{"formula": "Ta adsorbed on free-standing single-layer 2H-WS2", "xc": "DFT-HSE06", "remark": "the same atoms are lower as another defect; not checked against measurements", "E_form (neutral, bcc Ta reference) [eV]": 5.74}
{"formula": "HfZrO4", "sg": "Pc", "case": "Sc on Hf's site next to a vacancy of O, polar orthorhombic phase, Hf and Zr in alternate (001) planes, charge 0, spin 1/2, on the O site with 2 Hf and 1 Zr at a mean 2.11 Å, about C1 symmetry, nucleus: O with 2 Hf at 2.09 to 2.34 Å and 2 Zr at 2.18 to 2.22 Å, 2.22 Å from the atom with the most spin", "xc": "DD-PBE0 on HSE06 geometries", "¹⁷O hyperfine coupling (A_xx + A_yy + A_zz)/3 [MHz]": -11.7, "electron–nuclear dipolar coupling constant T for ¹⁷O (A∥ = A_iso + 2T) [MHz]": -3.97, "Voronoi spin population of the atom [electrons]": 0.066}
{"formula": "cation-anion co-doped m-ZrO2 (P21/c), Sc on 3.12% of cation sites, H on 1.56% of anion sites", "case": "zero pressure, one Zr31ScO63H SQS", "xc": "r2SCAN+rVV10", "ε_r^S (static, mean)": 19.4, "lowest principal low-frequency permittivity at constant strain, electronic plus ionic": 16.0, "intermediate principal static dielectric constant (strain-clamped)": 20.4, "highest principal component of the static clamped-strain permittivity": 21.9}
{"formula": "Ni3Al", "sg": "Pm-3m", "case": "ordered fcc (L1_2), tensile axis ∥ [110], σ_ij = 0 except for the axial component", "xc": "DFT-PBEsol", "length of the most stretched Ni–Al bond at 10% tensile strain [angstrom]": 2.740}
{"formula": "amorphous In-Ga-Zn oxide (In:Ga:Zn = 1:3:6)", "case": "Ga atom (bonded to 4 O at 1.83 to 1.87 Å), defect-free, quenched sample 5", "xc": "r2SCAN with semicore states", "remark": "such values missed their lab check; a learned potential made the glass", "⁷¹Ga quadrupole coupling C_Q (eQV_zz/h) [MHz]": -14.4}
{"formula": "(100)-oriented Si slab with a 2×1 reconstruction and every dimer atom singly terminated by Br", "case": "recoil ejection of Si from the surface, single MD trajectory, 17.93 eV outward normal recoil of Si (4 Si-Si surface bonds, depth 3.31 Å below the top atom), cell area 1.18 nm², 0 K", "xc": "r2SCAN molecular dynamics", "restoring force on the silicon atom at t = 4.92 fs [eV/Å]": 5.08, "restoring force on the silicon atom at t = 10.21 fs [eV/Å]": 4.50, "restoring force on the silicon atom at t = 14.98 fs [eV/Å]": 2.71, "restoring force on the silicon atom at t = 21.01 fs [eV/Å]": 4.14, "restoring force on the silicon atom at t = 27.65 fs [eV/Å]": 6.36, "restoring force on the silicon atom at t = 35.64 fs [eV/Å]": 4.82}
{"formula": "α-Al2O3", "sg": "R-3c", "case": "complex of H at an interstitial site and Hf on the Al site, charge +1, spin 1/2, about C1 symmetry, nucleus: O with 4 Al at 1.88 to 2.00 Å and 1 H at 2.03 Å, 2.03 Å from the atom with the most spin, mean of 2 alike", "xc": "DFT-HSE06", "remark": "this charge is never the stable one", "PAW-sphere p spin population of the atom [electrons]": 0.041}
{"formula": "3C-SiC", "sg": "F-43m", "case": "Mo on Si's site, 3C polytype, charge +1, spin 1/2, about D2d symmetry, nucleus: Si with 4 C at 1.88 to 1.89 Å, 4.36 Å from the atom with the most spin, mean of 4 alike", "xc": "DFT-HSE06", "remark": "the isotropic part lacks core polarization", "Si-29 contact hyperfine constant [MHz]": -1.12, "anisotropic ²⁹Si hyperfine constant b (A∥ = a + 2b) [MHz]": -0.21}
{"formula": "WC", "sg": "P-6m2", "case": "Zr on W's site, rich limits set by the pure elements or spontaneous vacancies, ignoring other compounds", "xc": "optB86b-vdW on r2SCAN geometries", "remark": "not checked against measurements; may not be converged with the cell's size", "Zr impurity formation energy in the W-rich limit, referenced to bulk Zr [eV]": 0.94, "Zr impurity formation energy in the C-rich limit, referenced to bulk Zr [eV]": 0.45}
{"formula": "alpha-quartz GeO2", "sg": "P3121", "case": "complex of Si on the Ge site and Si on the Ge site, charge 0, C1 symmetry, local vibrational mode: the 12th highest of 16, in a phonon gap", "xc": "DFT-r2SCAN", "fractional contribution to the mode's kinetic energy from the largest contributor of 3 oxygen atoms 1.62 Å from the defect's silicon": 0.23, "fraction of the mode's kinetic energy on an O atom 1.62 Å from the defect's Si (2nd largest fraction among 3 such atoms)": 0.19, "kinetic energy distribution (KED) fraction for the more strongly contributing of 2 O atoms located 1.63 Å from the defect Si": 0.11, "fractional contribution to the mode's kinetic energy from the defect's other silicon atom": 0.10, "fraction of the mode's kinetic energy on an O atom 1.62 Å from the defect's Si (3rd largest fraction among 3 such atoms)": 0.08, "fractional contribution of one of the defect's two silicon atoms to the kinetic energy of the mode": 0.06}
{"formula": "anatase TiO2", "sg": "I41/amd", "case": "Al on Ti's site next to interstitial H, charge +1, spin 1/2, about Cs symmetry, nucleus: O with 1 Al at 1.92 Å and 2 Ti at 2.08 to 2.35 Å, with the most spin", "xc": "PBEsol on HSE06 geometries", "remark": "a lower, rearranged state exists", "¹⁷O hyperfine coupling (A_xx + A_yy + A_zz)/3 [MHz]": -27.8, "electron–nuclear dipolar coupling constant T for ¹⁷O (A∥ = A_iso + 2T) [MHz]": -99.8, "¹⁷O quadrupolar coupling constant C_Q [MHz]": -10.1, "Voronoi spin population of the atom [electrons]": 0.683}
{"formula": "As-site-doped InAs (F-43m) with 5.6×10²⁰ Sn atoms per cm³ (3.12% of that sublattice)", "case": "r2SCAN+rVV10-optimized lattice of the undoped material, ordered uncharged dopants", "xc": "DFT-r2SCAN", "remark": "the same calculation in HSE06 missed its lab check", "effect of spin-orbit interaction on the optical effective mass m*_opt (pure host, rigid bands, equal hole count) [%]": 24}
{"formula": "structurally amorphous Mo36Si54N10", "case": "melt-and-quench structure, atoms held fixed", "xc": "LDA + Kubo-Greenwood on PBEsol geometries", "remark": "the same calculation in r2SCAN missed its lab check on glasses; the true value may be far higher, owing to localization; glasses richer in Si come out far too low; quenched so fast that a real film may be bonded otherwise; a learned potential made the glass", "zero-temperature resistivity [micro-ohm cm]": 310}
{"formula": "GeSe2 in non-crystalline form", "case": "reaction Se-Se + CH3OH → Se-OCH3 + H-Se of one molecule with one Se-Se bond, typical single bond, r = 2.35 Å, attacked Se (1 Se, 1 Ge), leaving Se (1 Se, 1 Ge, 97° to the bond)", "xc": "r2SCAN on r2SCAN+rVV10 geometries", "remark": "not checked against measurements; a learned potential made the glass; includes a lasting rearrangement of the glass", "initial-state energy (molecule next to the bond) referenced to the free gas and the bare glass [eV]": -0.11}
{"formula": "the gas-phase dissociative electron attachment e⁻ + BMe2(tBu) → BMe2⁻ + tBu", "xc": "r2SCAN-D4//ωB97X-D3(BJ)", "remark": "not checked against measurements", "0 K thermochemical threshold energy [eV]": 3.68}
{"formula": "V_O–2H complex near the a-Al2O3/monolayer WSe2 interface", "case": "1.7 Å from interface 1 on the amorphous Al2O3 side", "xc": "HSE06+D3(BJ)", "remark": "one site in one model; not checked against measurements", "E_bind(2 H) referenced to free atoms, positive for binding, q = 0 for both initial and final states [eV]": 5.01, "binding energy (positive if bound) relative to 2 free H atoms (Fermi level at mid-gap of monolayer WSe2) [eV]": 5.01, "binding energy (positive if bound) relative to 2 free H atoms (Fermi level at the CBM of monolayer WSe2) [eV]": 5.01}
{"formula": "CCOH* → CCO* + H* on Al/Ru-terminated RuAl(110)", "xc": "RPBE//rev-vdW-DF2", "remark": "not checked against measurements", "ΔE_r (each adsorbed species calculated separately) [eV]": -0.78}
{"formula": "cubic Y2O3", "sg": "Ia-3", "case": "vanadium (V, which isn't a vacancy) on Y's site, on the Y site with 6 O neighbours at a mean 2.28 Å, net spin 2 μB at charge 0 and 3 μB at charge -1", "xc": "HISS", "remark": "this method missed its lab check", "ε(-/0) − E_v [eV]": 4.53, "E_c − ε(-/0) [eV]": 1.89}
{"formula": "bare Ta(110)", "case": "surface Ta atom (bonded to 10 Ta, and to Cl of the adsorbate; level with the adsorbate-free surface's top heavy atom; one of 3 alike) beside reacted SiMe3Cl (split into C3H9Si (on Ta) and Cl (on Ta)), coverage 0.81 per nm²", "xc": "PBEsol ΔSCF on r2SCAN+rVV10 geometries", "remark": "its lab check passed, but had no case like this; other products may be lower", "Ta 4f7/2 core-level binding energy relative to E_F (calibrated against one experimental peak) [eV]": 22.02, "Ta 4f7/2 binding energy shift relative to the substrate peak [eV]": 0.46}
{"formula": "substrate-free HfO2 film with a thickness of 4 cation layers, cut parallel to the (011) plane of the polar Pca21 crystal", "case": "polar axis [001], (1×2) surface cell of 74 Å², 1 O²⁻ per cell transferred from the P− to the P+ surface, signs refer to the as-cut polarization", "xc": "PBEsol on r2SCAN+rVV10 geometries", "remark": "not checked against measurements; the film left that phase as it relaxed, and what it became depends on the search; the bare film is only metastable", "formation energy per surface charge pair, referenced to the bare film (negative values are favorable) [eV]": -2.725}
{"formula": "ZrSi2", "sg": "Cmcm", "case": "Cd_i migration, with b the longest axis and c the shortest", "xc": "PBEsol on r2SCAN geometries", "remark": "not checked against measurements", "diffusion barrier along [001] [eV]": 1.09, "migration energy in the (010) plane [eV]": 1.11, "upper bound on the migration barrier for three-dimensional diffusion [eV]": 3.38, "formation energy of the highest transition state for Cd migration, referenced to bulk Cd [eV]": 4.82}
{"formula": "bulk crystalline HfF4", "sg": "C2/c", "case": "etch reaction HfF4(s) + 2 THF(g) → HfF4(THF)2(g)", "xc": "ωB97M-V//r2SCAN+rVV10", "remark": "only r2SCAN+rVV10 has a lab check's verdict", "total reaction energy per atom removed [eV]": 0.69}
{"formula": "amorphous In-Ga-Zn oxide (In:Ga:Zn = 3:2:1)", "case": "Ga atom (bonded to 4 O; 3.04 Å from the defect) at an O vacancy holding one H (charge +1; as H on metal; the missing O was bonded to 1 In and 2 Ga; nearest metals Ga at 1.7 Å, Ga at 2.1 Å, In at 2.5 Å, Ga at 3.0 Å and Zn at 3.6 Å)", "xc": "HSE06 on r2SCAN geometries", "remark": "such values missed their lab check; a learned potential made the glass", "⁷¹Ga quadrupole coupling C_Q (eQV_zz/h) [MHz]": 9.9}
{"formula": "amorphous In-Zn mixed oxide with a molar In-to-Zn ratio of 1:2", "case": "Zn atom (neighbours O at 1.94, 2.04 and 2.05 Å; H at 1.61 Å; nearest metal Zn at 3.05 Å; 1.61 Å from the defect) at two interstitial H from a split H2 (charge 0; as one H on metal and a hydroxyl; the metals nearest to either H are Zn at 1.6 Å, Zn at 2.4 Å, Zn at 2.4 Å, Zn at 2.5 Å and In at 2.6 Å)", "xc": "DFT-r2SCAN", "remark": "not checked against measurements; a learned potential made the glass; with the core hole its sign may differ", "initial-state Zn 1s core-level binding energy shift relative to the Zn average in the defect-free film [eV]": 0.09, "Zn 1s binding energy shift in the initial-state approximation, relative to the same atom without the defect [eV]": -0.14}